First-principles data

Calculations on a two-dimensional (2D) nanosheet of monoclinic In$_{3}$GaTeSe$_{3}$ (Cm) (1 monolayer) with PET-MAD-S 1.6 (machine-learned potential) (remark: doubtful: it includes the strain energy of another functional's geometry) yield a formation energy of -0.59 eV per atom.
With r2SCAN, we obtain for orthorhombic ordered Hf$_{0.5}$Zr$_{0.5}$N (Pmma) a formation energy of -1.95 eV per atom.